Calculated properties

Compound & Space group & Case & Theory & Remark & Result \\
\hline
ordered Mg$_{0.5}$Zn$_{0.5}$Se & Pmn2$_{1}$ & (100) surface & r2SCAN+rVV10 & - & surface energy 0.58 J m-2 \\
Ba$_{4}$Sr$_{3}$LaPt$_{2}$ & C2 & (11$\bar{1}$) surface & DFT (r2SCAN) & - & surface energy 0.43 J m-2 \\
ZnAl$_{2}$SnSb$_{4}$ & I$\bar{4}$2m & (103) surface & DFT (r2SCAN) & - & surface energy 0.64 J m-2 \\
ordered Hg$_{0.25}$Cd$_{0.75}$Se & P$\bar{4}$m2 & - & r2SCAN+rVV10 & - & shear elastic modulus 14 GPa; tensile modulus 38 GPa \\
Hf$_{8}$S & P$\bar{6}$2m & - & DFT-PBEsol & - & formation energy per atom -0.28 eV atom⁻¹ \\
ZrSnO$_{4}$ & Pmmm & - & Slack's formula on r2SCAN's elastic constants & - & lattice thermal conductivity at 300 K from the Slack model 11.9 W/m-K \\
Nd2PdPtO5 & Pm & temperature: 300 & Boltzmann equation in r2SCAN & - & r2SCAN BTE lattice thermal conductivity at 300 K, averaged over x, y and z 6.90 W/m-K; lowest directional κ$_{L}$ at 300 K (r2SCAN) 5.90 W/m-K; lattice thermal conductivity anisotropy ratio κ$_{max}$/κ$_{min}$ at 300 K (BTE, r2SCAN) 1.39; average relative linewidth ⟨Γ/ω⟩ at 300 K from the r2SCAN phonon Boltzmann equation 1.08 %; wave-like tunneling fraction of the lattice thermal conductivity at 300 K from the Boltzmann transport equation with r2SCAN 4.05 % \\
Mg$_{6}$VO$_{7}$ & R$\bar{3}$ & - & r2SCAN+U & - & formation energy per atom -2.91 eV atom⁻¹ \\
ReGaGe & P4/nmm & - & r2SCAN+rVV10 & - & volume per atom 14.3 A^3/atom \\
Zr$_{3}$Ti$_{2}$Rh$_{3}$ & P6$_{3}$/mcm & - & DFT (r2SCAN) & - & shear elastic modulus 30 GPa; tensile modulus 84 GPa \\
K2CuAuS4 & Amm2 & - & DFT (r2SCAN) & - & volume per atom 30.5 A^3/atom \\
Zr$_{2}$(BO$_{4}$)(AsO$_{4}$) & I$\bar{4}$m2 & - & hybrid DFT (HSE06) & - & theoretical smallest direct band-gap energy E$_{g}$,dir 5.14 eV \\
InAlTe$_{2}$IBr & P3m1 & - & r2SCAN+rVV10 with independent particles and HSE06's gap, where absorption reaches 1 per μm & by direct transitions alone, 0.43 eV above the indirect gap & photon energy at which the absorption coefficient reaches 1 μm⁻¹ 2.50 eV \\
Hf$_{3}$O$_{3}$N$_{2}$ & Cmcm & - & r2SCAN, without spin-orbit coupling, at 300 K & - & m*$_{DOS}$,e 2.64 m_e; density of states effective mass of holes m$_{dh}$ 1.51 m_e \\
ScAlTeO6 & P321 & (03-32) surface & DFT (r2SCAN) & - & surface energy 1.52 J m-2 \\
Fe$_{2}$CoNi & Pmmm & (110) surface & DFT (r2SCAN) & - & surface energy 2.05 J m-2 \\
ordered CdSe$_{1.5}$S$_{0.5}$ & Cm & - & r2SCAN+rVV10 & - & formation energy per atom -0.40 eV atom⁻¹ \\
Pt2AlO2 & P-3m1 & - & DFT (r2SCAN) & the magnetic order is undecided & magnetic moment per atom 0.20 Bohr magnetons per atom \\
MgSnN2 & Pbam & - & hybrid DFT (HSE06) & - & formation energy per atom -0.35 eV atom⁻¹ \\
CoMn$_{2}$O$_{3}$ & Cmc2$_{1}$ & - & r2SCAN+U & - & magnetic moment per atom 0.00 Bohr magnetons per atom \\
CaGe2S2 & P-3m1 & - & r2SCAN with spin-orbit coupling & - & E$_{inv}$ (r2SCAN, negative for inverted bands) 0.63 eV \\
Ag3Sb3Te2 & P4/mmm & - & DFT (r2SCAN) & - & density ρ 7.62 g cm⁻³; formation energy with respect to competing phases 167 meV per atom; cohesion energy 2.50 eV atom⁻¹; electronic density of states at the Fermi level N(E$_{F}$) 0.58 per eV per atom \\
Ta$_{9}$Ir$_{8}$AuGa$_{2}$Ge$_{7}$ & I$\bar{4}$m2 & - & hybrid DFT (HSE06) & - & theoretical band gap 1.55 eV \\
CaCeN$_{2}$ & I4$_{1}$/amd & - & DFT (r2SCAN) & - & bulk modulus B$_{0}$ 130 GPa \\
Pd8Te & I4/mmm & - & the Boltzmann equation for a metal (on r2SCAN's electron-phonon coupling, with PBEsol's spin-orbit correction) & - & electron λ$_{mfp}$ (300 K, r2SCAN, any SOC correction applied) 6.2 nm; r2SCAN electron-phonon resistivity at 300 K, SOC-corrected where applicable 20.98 micro-ohm cm; 300 K resistivity of 8-nm-wide square nanowires from r2SCAN, corrected for spin-orbit interaction where applicable 30.8 micro-ohm cm; electron transport relaxation time τ$_{tr}$ at 300 K (Drude model, r2SCAN, incl. any SOC correction) 13.5 fs; r2SCAN electrical resistivity anisotropy ratio (max/min, including any SOC correction) 1.19; lowest principal value of ρ$_{e}$-ph at 300 K from r2SCAN with any correction for spin-orbit interaction 18.71 micro-ohm cm \\
ZnBeSi$_{2}$N$_{4}$ & I$\bar{4}$ & - & DFT (r2SCAN) & - & maximum over directions of the r2SCAN lattice thermal conductivity (LTC) at 300 K 61.21 W/m-K \\
AlSbO$_{4}$ & P2$_{1}$/c & - & r2SCAN, Reuss's bound at 300 K & - & r2SCAN Reuss-averaged bulk modulus at 300 K 200.9 GPa \\
NaCaI3 & R-3 & - & DFT (r2SCAN) & - & bulk modulus B$_{0}$ 17 GPa \\
LiBe$_{5}$NOF$_{12}$ & C2 & (11$\bar{1}$) surface & r2SCAN+D3 & may be polar & surface energy 0.26 J m-2 \\
GdRu$_{2}$Sb & Fm$\bar{3}$m & temperature: 300 & DFT (r2SCAN) & without scattering by electrons or spins & largest eigenvalue of κ$_{lat}$ (r2SCAN, phonon BTE, T = 300 K) 8.83 W/m-K; κ$_{L}$ (avg., isotopically pure, 300 K, r2SCAN-BTE) 9.56 W/m-K; BTE-calculated LTC along the a axis at 300 K using r2SCAN 8.83 W/m-K; component of the lattice thermal conductivity tensor along b at 300 K (DFT-r2SCAN, BTE) 8.83 W/m-K; lattice thermal conductivity along the c axis at 300 K (BTE, r2SCAN) 8.83 W/m-K \\
Na$_{2}$N & Cmm2 & - & rev-vdW-DF2 & - & magnetic moment per atom 0.00 Bohr magnetons per atom \\
GaGe$_{2}$SbTe$_{6}$ & P1 & - & r2SCAN+rVV10 & - & formation energy per atom -0.08 eV atom⁻¹ \\